Computed values

When Mo_Al near the a-Al₂O₃/monolayer MoS₂ interface (interface 1, depth 5.0 Å into a-Al₂O₃, 4 oxygen neighbors) is calculated with HSE06+D3(BJ) (remark: one site in one model; includes a wider rearrangement of the stack; not converged with the cell's size; this method missed its lab check; includes rebonding), the unrelaxed +2 → +1 transition level above the valence band of monolayer MoS₂ is 2.30 eV, the Franck-Condon relaxation energy in charge state +1 after the vertical transition from +2 is 1.11 eV, the unrelaxed +1 → +2 transition level above the valence band of monolayer MoS₂ is 0.09 eV, the Franck-Condon relaxation energy in charge state +2 after the vertical transition from +1 is 1.10 eV and the ΔQ (+2/+1) is 7.5 amu^½ Å.
When the Be-B pair (Be_{Al}–B_{Al}) in wurtzite aluminum nitride (space group P6₃mc) (charge 0, spin 1/2, about C1 symmetry, nucleus: B with 4 N at 1.60 to 1.67 Å, part of the defect, 1.6 Å from the atom with the most spin) is calculated with DFT-HSE06 (remark: in a test radical the isotropic part was over 25% off the all-electron value), the isotropic ¹¹B hyperfine coupling constant is -22.7 MHz and the axial part b of the boron-11 hyperfine tensor (where A∥ = a + 2b) is 2.56 MHz.
We ran transition-state theory on r2SCAN+rVV10 on the reaction O-H* + InEt3 → O-InEt2* + C2H6 (first ligand exchange) on α-cristobalite SiO₂(101) at a hydroxyl coverage of 4.9 nm⁻² (one OH per silanol Si) (1.63 nm² supercell) (remark: this method missed its lab check on barriers) and found that its log10(kf/s⁻¹) at 100 °C starting from the adsorbed pre-reaction complex is 6.9, its log10(kf/s⁻¹) at 200 °C starting from the adsorbed pre-reaction complex is 8.1, its log10(kf/s⁻¹) at 300 °C starting from the adsorbed pre-reaction complex is 8.8 and its log10(kf/s⁻¹) at 400 °C starting from the adsorbed pre-reaction complex is 9.4.
When an added Ti atom in a-SiCN:H (H content 21 at.%) (+1 charge state, Fermi level at the middle of the gap, averaged over supercells using the most stable site in each) is calculated with DD-PBE0 on r2SCAN geometries (remark: not checked against measurements; the glass is a bond-switching model; the guest binds to a flaw of the glass in some cells), the solution energy relative to a free Ti atom is -5.99 eV.
We ran DFT (LDA) on perovskite BaZrO₃ with 1 Y and 1 Nb both substituting for Zr per 8 formula units (lowest-energy ordering found, zero-stress cell, space group P4/m, pseudocubic lattice parameters a ≤ b ≤ c, single domain at 0 K under fixed strain) (remark: the same calculation in r2SCAN+rVV10 missed its lab check) and found that its mean static relative permittivity is 69.1, its total (electronic + ionic) dielectric constant along a is 82.3, its static permittivity εb is 82.3 and its c-axis static dielectric constant is 42.8.
We ran ωB97M-V//ωB97X-D3(BJ) on the reactant complex of the gas-phase abstraction Ti(N(CH3)2)2Cl2 + H → Ti(N(CH3)2)2Cl + HCl (doublet) (remark: not checked against measurements) and found that its relative enthalpy ΔH at 298 K (isolated reactants taken as zero) is -23.0 kJ mol⁻¹.
When the band of the umbrella of CH3 bonded to C (one mode per cell) at the reacting site after the step O-H* + Si(nPr)Cl3 → O-Si(nPr)Cl2* + HCl on hydroxylated m-HfO₂(1̄11) (2.3 terminal OH and 2.3 μ-OH per nm²) (cell area 1.3 nm²) is calculated with DFT-PBEsol (remark: such values missed their lab check in r2SCAN+rVV10; the product may have lower forms), the wave number (harmonic) is 1333 1/cm.
We ran DFT-HSE06 on a defect pair of a vanadium dopant on a Si site and a Cl dopant on a C site in 4H-silicon carbide (space group P6₃mc) (on the quasi-cubic site of C and the quasi-cubic site of Si, net spin 3 μB at charge +1 and 2 μB at charge 0) (remark: the spin is unsure; depends on the cell's size) and found that its (+/0) thermodynamic transition level above the valence band edge is 2.67 eV and its (+/0) thermodynamic transition level below the conduction band edge is 0.47 eV.
When an In atom (bonded to 5 O and 1 H; to 6 O without the defect; 1.82 Å from the defect) at interstitial H (charge -1; as H on metal; nearest metals Zn at 1.7 Å, In at 1.8 Å, Zn at 2.7 Å, Zn at 2.8 Å and Zn at 3.0 Å) in amorphous indium gallium zinc oxide with an atomic ratio of In:Ga:Zn = 2:1:3 is calculated with HSE06 on r2SCAN geometries (remark: such values missed their lab check, which had only other elements; a learned potential made the glass; usually not the lowest form at this charge; includes a lasting rearrangement of the glass; the sign means little, as η is near 1), the quadrupole coupling constant C_Q of ¹¹⁵In is -224 MHz.
We ran DFT-HSE06 on S added to a Ga dangling bond backed by two As and one O, near the interface between Al₂O₃ and the cation-terminated (001) face of In₀.₅Ga₀.₅As (d = 0.4 Å into In₀.₅Ga₀.₅As, measured from interface 1 (Al₂O₃ on the upper, cation-terminated (001) face of In₀.₅Ga₀.₅As)) (remark: one site in one model; shallow levels aren't counted; a lower structure may be missing; the passivant also bonds to other atoms) and found that its stable charge state q at EF = EV (In₀.₅Ga₀.₅As) is 1 e and its stable charge state for the Fermi level at the In₀.₅Ga₀.₅As conduction band minimum is -1 e.
When the ZrS₂/In₂Te₃ heterobilayer with polar α-In₂Se₃-type In₂Te₃ (2×2/√3×√3 stacking, 30° rotation, mismatch taken up by the polar layer, its sixfold-coordinated side facing ZrS₂ and its dipole pointing away) is calculated with optB86b-vdW (remark: not checked against measurements), the Ev(ZrS₂) − Ev(polar layer) is -0.912 eV, the valence-band maximum (VBM) energy of ZrS₂ aligned to the vacuum beneath the polar layer is -5.440 eV, the conduction band offset ΔEc (ZrS₂ minus polar layer) is -0.322 eV and the ZrS₂ CB edge vs. vacuum below the polar layer is -4.346 eV.
We ran RPBE//rev-vdW-DF2 on CH₂CH₂I on Br/Mo(110) at an Br precoverage of 5.3 atoms/nm² (surface cell area 1.12 nm²) (remark: the same calculation in rev-vdW-DF2 missed its lab check on clean surfaces; the layer rearranges into a higher form than its reference, and a lower one may exist; an adsorbed state may be short-lived) and found that its formation energy (gas-phase references: CH₄, HI, H₂) is 2.70 eV and its change in adsorbate binding energy from the clean surface (positive = weakened, negative = strengthened) is 0.81 eV.
We ran RPBE//rev-vdW-DF2 on the reaction ZrBr4* + Si* → ZrBr3* + SiBr* on Si-terminated ZrSi2(021) (axes c < a < b) (remark: the saddle has no imaginary mode on a rigid slab) and found that its reaction barrier referenced to the separately adsorbed reactants is 0.47 eV.
We ran optB88-vdW//rev-vdW-DF2 on surface decomposition of CH₃C(CH₃)N* to CH₃CCH₃* + N* on the Al termination of Ni₂Al₃(101̄1) (remark: the same calculation in rev-vdW-DF2 missed its lab check) and found that its transition-state energy relative to the adsorbed reactant is 0.75 eV.
We ran DFT-PBEsol on the band of the C-Si stretch of SiH3 bonded to C (mixed with the symmetric Si-C stretch of C bonded to four Si; one mode per cell) at the reacting site after the step Si2H6(g) → SiH3* + SiH3* (at the two atoms of one dimer (bare Si and bare C)) on otherwise H-terminated Si(001)-2×1 (cell area 2.4 nm²) (remark: the product may have lower forms) and found that its wave number (harmonic) is 769 1/cm.
When one triplet O2 molecule in a-Zr₂Al₂O₇ (static, min.-energy site, 1 cell, d(center–nearest atom) = 1.73 Å in pristine glass, min. contact d(O···O) = 2.46 Å) is calculated with r2SCAN+rVV10 (remark: a learned potential made the glass; bonds of the glass change; the search can miss sites where the gas takes an electron or reacts), the harmonic vibrational frequency of the guest's highest mode with the glass atoms frozen is 1480 1/cm, the guest harm. vib. freq. (2nd highest, glass fixed) is 250 1/cm, the 3rd highest harmonic frequency from the guest-only partial Hessian is 220 1/cm, the 4th highest guest harmonic frequency in the frozen-host approximation is 200 1/cm, the 5th highest guest harmonic frequency in the frozen-host approximation is 160 1/cm and the 6th highest guest harmonic frequency in the frozen-host approximation is 130 1/cm.
We ran DFT-r2SCAN on an In atom (bonded to 5 O; 3.07 Å from the defect) at an O vacancy holding two H (charge +2; as one H on metal and a hydroxyl; the missing O was bonded to 3 In; nearest metals In at 1.9 Å, In at 2.2 Å, In at 2.7 Å, In at 3.1 Å and In at 3.3 Å) in amorphous InZnO_x (In/Zn = 5/1) (remark: not checked against measurements; a learned potential made the glass; without the cell's charged background, about 0.2 eV higher per unit of positive charge; with the core hole its sign may differ) and found that its initial-state In 1s core-level shift (CLS) from the mean In binding energy in the defect-free film is 0.05 eV and its ΔEB(In 1s, initial state) with respect to the same site in the defect-free cell is 0.00 eV.
When a surface N atom (bonded to H and 3 Ti, and to B of the adsorbate; donating an H bond to N; 0.4 Å above the adsorbate-free surface's top heavy atom) beside intact adsorbed BCl3 on (111) surface of TiN with a full NH overlayer where the next nitrogen layer would lie (areal coverage of 1.08 per square nanometer) is calculated with PBEsol ΔSCF on r2SCAN+rVV10 geometries (remark: its lab check passed, but had no case like this; an idealized termination), the N 1s core-level binding energy relative to EF (calibrated against one experimental peak) is 397.60 eV and the N 1s binding energy shift relative to the substrate peak is 0.16 eV.
We ran optB88-vdW//rev-vdW-DF2 on the surface step SiH₃CH₃(ads) → CH₃(ads) + SiH₃(ads) on Ni/Si-terminated NiSi(111) with a preadsorbed acac coverage of 1.9 nm⁻² (1.54 nm² cell, acac: acetylacetonate) (remark: not checked against measurements) and found that its reaction energy for separately adsorbed reactants and products is -0.86 eV.
When diffusion of the interstitial C along the coincidence interface of tetragonal MoSi2(110) with two sheets of graphene (matched at 4:13 surface cells, rotated by 13.9°, graphene strained by 2.1% and 1.8%) is calculated with RPBE+D4 (remark: the same calculation in r2SCAN missed its lab check; an idealized interface; its electronic state is unsure; its dispersion energy is unsure), the defect segregation energy with respect to bulk MoSi₂ (negative = bound) is -3.61 eV.
When the aqueous cleavage of the Si-N bond of Si(NH2)2(OH)-N(SiH3)2 (a cluster model of silicon nitride) by H2PO4⁻ (3 further explicit waters, etchant at 1 mol/L, associative path) is calculated with ωB97M-V/C-PCM//B3LYP-D4 (remark: this method missed its lab check; ωB97M-V's Si-N barriers are far below those from measured etch rates), the free energy of activation ΔG_act (25 °C, max. rise from reactants or any prior minimum) is 51.4 kJ mol⁻¹ and the log10(k_Eyring/s⁻¹) per bond at 25 °C with 1 mol/L etchant is 3.8.
When the reaction TaCl* → Ta* + Cl* on Si-terminated TaSi2(10-12) precovered with 5.2 Cl per nm² (1.53 nm² cell) is calculated with harmonic transition-state theory on rev-vdW-DF2 (remark: this method missed its lab check on clean surfaces' barriers; the surface itself rearranges; the barrier may be too high, as the path starts above the reactants' lowest state; the saddle has no imaginary mode on a rigid slab; the layer rearranges into a higher form than its reference, and a lower one may exist; the barrier may be too low, as DFT didn't follow the whole path), the lg(k_rev/s⁻¹) at 300 °C, site-normalised, unit coverages is -4.5.
We ran RPBE//r2SCAN+rVV10 on the reaction HCl(g) → HCl(surface, split or whole) on HCl-treated amorphous Al₂O₃ (bare before treatment, 5.4 HCl/nm² adsorbed) (1.11 nm² surface cell) (remark: not checked against measurements; a rebuilt layer, which a real surface needn't reach; one patch of a glass that a learned potential made) and found that its mean reaction energy between 2.7 nm⁻² and this coverage is -0.37 eV.
We ran harmonic transition-state theory on RPBE//rev-vdW-DF2 on decomposition of SiI₂OC(CH₃)(CHC(CH₃)(O))* into SiIOC(CH₃)(CHC(CH₃)(O))* and I* on the Sc/Si termination of ScSi(010) (c < a < b axis convention) (remark: further bonds break past the saddle) and found that its log10 of the forward rate constant in s⁻¹ at 200 °C is 11.3, its log10 of the forward rate constant in s⁻¹ at 300 °C is 11.5, its log10 of the forward rate constant in s⁻¹ at 400 °C is 11.7 and its lg(k_rev/s⁻¹) at 300 °C, site-normalised, unit coverages is 0.7.
We ran DFT-r2SCAN on the Zn-Si pair (Zn_{Ga}–Si_{Ga}) in wurtzite gallium nitride (charge 0, atom: Si with 4 N at 1.74 to 1.79 Å, part of the defect) and found that its net Bader charge on Si in the ground state is 3.04 e.
We ran rev-vdW-DF2 on the reaction CHC* → CH* + C* on Ru/Si-terminated CsCl-type RuSi(110) precovered with 14.4 Si per nm² (surface cell area 0.97 nm²) (remark: this method missed its lab check on clean surfaces' barriers; an adsorbed state may be short-lived; the surface itself rearranges) and found that its transition-state energy relative to the adsorbed reactant is 1.88 eV.
When the reaction Si-O + NH3 → Si-NH2 + H-O of one molecule with one Si-O bond in amorphous La2Si2O7 (at one 1.62 Å bond picked for a low transition state, with the attacked Si bonded to 4 O, and the leaving O to 1 Si and 2 La at angles of 85° and 125° to the bond) is calculated with PBE0-D3(BJ) on r2SCAN+rVV10 geometries (remark: a learned potential made the glass), the calculated Γ-point band gap of the cell before the molecule is introduced is 6.68 eV, the calculated Γ–Γ gap of the periodic cell at the reactant-complex geometry is 6.80 eV and the calculated Eg (supercell, Γ, product state) is 6.60 eV.
We ran RPBE + harmonic transition-state theory on rescaled rev-vdW-DF2 geometries and vibrations on out-diffusion of oxygen at the stepped (211) surface of iridium (most weakly bound atom of a 5.5 atoms/nm² O adlayer (4 per cell), the rest remaining adsorbed, from its most stable site at a depth of 2.15–4.3 Å to its most stable subsurface site within 2.15 Å of the surface) (remark: not checked against measurements) and found that its log10 of the rate coefficient in 1/s at 200 °C is -7.7, its log10 of the rate coefficient in 1/s at 300 °C is -4.0 and its log10 of the rate coefficient in 1/s at 400 °C is -1.5.
We ran r2SCAN molecular dynamics on a recoiling As atom in AlAs (space group F-43m) (bonded to 4 Al, 144-atom cell at 0 K, kicked about 3° off [110], 33° from pointing at a bonded neighbour, on a line that passes 0.2 Å from the As atom 4.0 Å ahead) and found that its peak displacement of the struck atom (6.91 eV recoil) is 1.64 Å, its peak displacement of the struck atom (8.29 eV recoil) is 1.89 Å, its peak displacement of the struck atom (9.95 eV recoil) is 2.19 Å, its peak displacement of the struck atom (11.9 eV recoil) is 2.55 Å, its peak displacement of the struck atom (14.3 eV recoil) is 2.92 Å and its peak displacement of the struck atom (17.2 eV recoil) is 3.26 Å.
When a surface O atom (bonded to 3 In, and to Hf of the adsorbate; 0.4 Å below the adsorbate-free surface's top heavy atom) beside intact adsorbed Hf(NMe2)4 on bare (111) surface of cubic bixbyite In₂O₃ (areal coverage of 0.56 per square nanometer) is calculated with r2SCAN on r2SCAN+rVV10 geometries, the O Bader charge (ground state) is -1.31 e and the Bader atomic charge q(O) in the core-hole final state, hole charge counted is -0.83 e.
We ran DFT-r2SCAN on F diffusion along the Σ5 (210)[001] symmetric tilt grain boundary in fcc Rh (remark: this method missed its lab check) and found that its energy of substitutional F relative to the lowest-energy F configuration there is 0.07 eV and its relative energy of interstitial F, referenced to the most stable F state there is 0.00 eV.
When an O vacancy decorated with NH near the interface of amorphous Al₂O₃ on amorphous InGaZnO₄ (distance from interface 1 into the amorphous InGaZnO₄: 0.2 Å) is calculated with TASK (remark: one site in one model; the glass itself may hold the carrier; the passivant doesn't stay bonded at the defect; includes a wider rearrangement of the stack; an unsure charge correction; the same calculation in HSE06 missed its lab check), the thermodynamic transition level ε(+6/+5) relative to the valence band maximum of amorphous InGaZnO₄ is 0.52 eV.